Calculated properties

Crystal & System & Theory & Remark & Result \\
\hline
CdTe:Br (F-43m, N_Br = 4.5×10²⁰ cm⁻³, 3.12% of Te sites) & ordered doping with neutral centers, lattice parameters constrained to undoped r2SCAN+rVV10 values, excluding spin-orbit coupling & r2SCAN & not checked against measurements & n/ND 1 \\
cubic SrTiO3 (Pm-3m) with La on 12.5% of the Sr sites (2.1×10²¹ cm⁻³) & periodic array of neutral dopants, at the undoped r2SCAN lattice, no spin-orbit coupling & LAK on r²SCAN geometries & not checked against measurements; forms that distort the whole host were lower & n/ND 1 \\
GaSb (F-43m) with 6.25% of the Ga atoms replaced by Si (1.1×10²¹ cm⁻³) & ordered doping with neutral centers, lattice parameters constrained to undoped r2SCAN+rVV10 values, excluding spin-orbit coupling & HSE06 on r²SCAN geometries & not checked against measurements & n/ND 1; computed EC − EV of the undoped host 0.838 eV \\